First-principles data

Ni$_5$Zn$_2$AlB$_2$ [P4/mbm]
functional: DFT (r2SCAN)
bare Drude plasma energy: 4.02 eV
lowest unscreened intraband plasma energy over electric-field directions: 3.15 eV
lowest plasmon energy: 15.83 eV
−ε′/ε″ (633 nm): 0.40
absorptance averaged over the solar spectrum in the opaque limit: 38 %
visible light transmission (VLT) through a 10 nm film: 34 %